{"formula": "monoclinic Ba2CrTaSe6", "sg": "No. 12", "xc": "r²SCAN+rVV10", "total magnetic moment per atom [μB per atom]": 0.0}
{"formula": "Y2Zr2O7", "sg": "Fd-3m", "xc": "r²SCAN shifted to the HSE06 gap", "static refractive index n(0)": 2.01, "high-frequency dielectric constant": 4.05, "index of refraction n for 589 nm light": 2.05, "Abbe number": 40, "direct optical absorption onset E_onset at 1 μm⁻¹ [eV]": 5.20, "theoretical absorption threshold measured from the band-gap energy [eV]": 0.78}